Computed values

Formula & Space group & System & Functional & Remark & Result \\
\hline
low-density amorphous InGaZnO$_4$ (5.24 g/cm³) & - & O atom (bonded to 1 In and 2 Ga; 3.15 Å from the defect) at interstitial H (charge +1; as a hydroxyl; nearest metals Ga at 2.4 Å, Zn at 2.4 Å, In at 3.1 Å, Ga at 3.3 Å and Ga at 3.3 Å) & r2SCAN meta-GGA & such values missed their lab check; a learned potential made the glass & ¹⁷O quadrupole coupling constant (C_Q) 5.33 MHz; electric-field-gradient (EFG) asymmetry η 0.35 \\
antipolar Pbca ZrO$_2$ (010) slab in vacuum (6 cation layers) & - & Miller indices referred to a 10.1 × 5.3 × 5.1 Å cell, 2 H$_2$O adsorbed per 51 Å² surface cell on each side & LDA on r2SCAN+rVV10 geometries & not checked against measurements; sensitive to the arrangement of H & absolute electrostatic potential energy difference between the vacuum regions on either side of the slab 0.00 eV \\
the reaction MoH(Cp)* → MoH* + (Cp)* on Mo(110) & - & - & harmonic transition-state theory on r2SCAN+rVV10//rev-vdW-DF2 & the same calculation in rev-vdW-DF2 missed its lab check on barriers & log10 of the forward rate constant in s⁻¹ at 200 °C 7.9; log10 of the forward rate constant in s⁻¹ at 300 °C 8.8; log10 of the forward rate constant in s⁻¹ at 400 °C 9.4; log10 k$_b$ (s⁻¹ per site, unit coverages) at 300 °C 10.3 \\
O_i in a TaN(001)/a-SiO$_2$/TaN(001) stack with 4.0 extra O atoms/nm² & - & 2.0 Å from the outermost atomic plane of the electrode at interface 1, 8.0×10¹³ cm⁻² & HSE06 hybrid DFT & one site in one model; includes a wider rearrangement of the stack; not checked against measurements & defect formation energy, E$_F$ set by the metal electrode, μ from the total energy of the O$_2$ molecule -3.37 eV \\
the reactant complex of the gas-phase reaction MoCl5 + SiH(OSiH3)3 → Mo(Si(OSiH3)3)Cl4 + HCl & - & doublet; second reactant: a molecular model of a hydride; surface modeled: silica & PBE0-D3(BJ)//ωB97X-D3(BJ) & not checked against measurements & ΔH(298 K) relative to separated reactants -41.7 kJ/mol \\
thermal ALD of RuSi on Ru/Si-terminated CsCl-type RuSi(110) from RuCl4, then SiH2Cl2 & - & doses: 10 Pa for 2 s then 100 Pa for 10 s, with 5 s purges & a mean-field microkinetic model on rev-vdW-DF2 (worse than guessing on published processes) & this model missed its lab check; growth from the precursor alone may be false; some by-products' volatility is assumed; unlimited, CVD-like growth from an endless supply of gas, off the film's composition; the amount may depend on the film's assumed reach; the outcome rests on a by-product's vapour pressure, which is very unsure & net areal density of Ru atoms added per cycle at 400 °C 44 atoms/nm²; net areal density of Si atoms added per cycle at 400 °C 66 atoms/nm² \\
TaC & Fm-3m & randomly placed O atoms on C sites, 5.8 per 100 lattice sites, or 12% of the C sites & DFT (PBEsol) & - & typical spacing from one oxygen atom to the closest other oxygen atom 2.98 angstrom; typical nearest-neighbor distance from O to C 3.05 angstrom; typical nearest-neighbor distance from O to Ta 2.19 angstrom; typical spacing from one carbon atom to the closest other carbon atom 3.12 angstrom; typical nearest-neighbor distance from C to Ta 2.14 angstrom; typical spacing from one tantalum atom to the closest other tantalum atom 3.02 angstrom \\
amorphous In-Ga-Zn oxide (In:Ga:Zn = 1:1:4) & - & O atom (bonded to 2 Ga and 2 Zn at 1.87 to 2.08 Å), defect-free, quenched sample 2 & r2SCAN with semicore states & such values missed their lab check; a learned potential made the glass & ¹⁷O quadrupole coupling constant (C_Q) -2.34 MHz \\